Simulation summary

r2SCAN ΔSCF predicts that the complex formed by beryllium on the gallium site and a hydrogen interstitial defect (Be_{Ga}–H_{i}) in gallium(III) nitride (charge 0, atom: Be with 3 N at 1.70 Å, part of the defect) (remark: such values missed their lab check, which had only other elements) has a Be 1s binding energy minus that of beryllium substituting for gallium in charge state -1 of 0.78 eV.
PBEsol ΔSCF on r2SCAN geometries predicts that B on Si's site next to Be on Si's site in 4H-SiC (P63mc) (4H polytype, charge -1, on the Si site with 4 C at 1.89 to 1.90 Å, atom: Be with 3 C at 1.80 Å, part of the defect) (remark: such values missed their lab check, which had only other elements) has a Be 1s binding energy minus that of beryllium substituting for silicon in charge state -2 of 0.99 eV.
HSE06 ΔSCF on r2SCAN geometries predicts that the complex formed by beryllium on the gallium site and fluorine on the oxygen site (Be_{Ga}–F_{O}) in β-gallium(III) oxide (charge 0, on the Ga site with 4 O at 1.84 to 1.87 Å and the O site with 3 Ga at 1.84 to 1.94 Å, atom: Be with 3 O at 1.57 to 1.61 Å, part of the defect) (remark: such values missed their lab check, which had only other elements) has a Be 1s binding energy minus that of beryllium substituting for gallium in charge state -1 of 0.72 eV.